Th$_2$S$_2$SeH$_2$ [No. 166]; rVV10; shear modulus (Hill average) 26.83 GPa; Young's modulus (Hill average) 68.25 GPa; elastic constant C11 154.3 GPa; elastic constant C12 48.00 GPa; elastic constant C13 19.83 GPa
Pt$_2$Pd$_4$Mg$_2$B [No. 139]; PET-OMat-S (machine-learned potential); shear modulus (Hill average) 57.35 GPa; Young's modulus (Hill average) 152.8 GPa; highest zone-centre vibration of the computed cell 652.3 cm⁻¹; energy of mixing from Mg2Pt6B and Mg2Pd6B in the Fm-3m structure -17.01 meV/atom; Poisson's ratio (Hill average) 0.332; longitudinal speed of sound in a polycrystal 4.589 km/s
BaCaRuAlO6 [F-43m]; HSE (remark: not the ground state); shear modulus (Hill average) 109.5 GPa; Young's modulus (Hill average) 274.4 GPa; largest spin moment on one atom 1.769 μB; Poisson's ratio (Hill average) 0.253; longitudinal speed of sound in a polycrystal 7.564 km/s; transverse speed of sound in a polycrystal 4.348 km/s
SrMoF6 [R-3]; MACE-MPA-0 (machine-learned potential); shear modulus (Hill average) 20.42 GPa; Young's modulus (Hill average) 53.74 GPa; elastic constant C11 75.78 GPa; elastic constant C12 27.83 GPa; elastic constant C13 42.39 GPa; elastic constant C33 61.38 GPa
LiCuAl2Se4 [I-42m]; PET-MAD-S 1.6 (machine-learned potential); shear modulus (Hill average) 24.53 GPa; Young's modulus (Hill average) 63.72 GPa; elastic constant C11 73.46 GPa; elastic constant C12 45.99 GPa; elastic constant C13 41.11 GPa; elastic constant C33 72.30 GPa
ordered Cd$_{0.5}$Hg$_{0.5}$S$_{0.5}$Se$_{0.5}$ [No. 156]; SG4; shear modulus (Hill average) 14.32 GPa; Young's modulus (Hill average) 39.52 GPa; elastic constant C11 74.96 GPa; elastic constant C12 47.82 GPa; elastic constant C13 40.41 GPa
Cu$_2$CoZr [No. 139]; PET-OMat-S (machine-learned potential); shear modulus (Hill average) 48.69 GPa; Young's modulus (Hill average) 131.5 GPa; elastic constant C11 192.1 GPa; elastic constant C12 153.8 GPa; elastic constant C13 105.9 GPa; elastic constant C33 207.8 GPa
Hf$_3$SiN [No. 63]; PET-MAD-S 1.6 (machine-learned potential); shear modulus (Hill average) 109.5 GPa; Young's modulus (Hill average) 266.7 GPa; Poisson's ratio (Hill average) 0.218; longitudinal speed of sound in a polycrystal 4.997 km/s; transverse speed of sound in a polycrystal 3.000 km/s; elastic Debye temperature 394.0 K
CuKTe [No. 187]; SevenNet-l3i5 (machine-learned potential); shear modulus (Hill average) 13.84 GPa; Young's modulus (Hill average) 35.54 GPa; elastic constant C11 78.43 GPa; elastic constant C12 37.37 GPa; elastic constant C13 9.38 GPa; elastic constant C33 26.42 GPa
RhPoBr [C2/m]; PET-MAD-S 1.6+D3(BJ) (machine-learned potential); shear modulus (Hill average) 17.60 GPa; Young's modulus (Hill average) 45.61 GPa; Poisson's ratio (Hill average) 0.296
FeCo9 [P-6m2]; MEAM (force field); shear modulus (Hill average) 82.35 GPa; Young's modulus (Hill average) 216.9 GPa; elastic constant C11 315.3 GPa; elastic constant C12 144.4 GPa; elastic constant C13 127.6 GPa; elastic constant C33 349.9 GPa
VTi$_3$N$_4$ [No. 221]; SevenNet-l3i5 (machine-learned potential); shear modulus (Hill average) 114.8 GPa; Young's modulus (Hill average) 301.9 GPa; highest zone-centre vibration of the computed cell 485.0 cm⁻¹; energy of mixing from TiN and VN in the Fm-3m structure 40.12 meV/atom; Poisson's ratio (Hill average) 0.315; longitudinal speed of sound in a polycrystal 8.794 km/s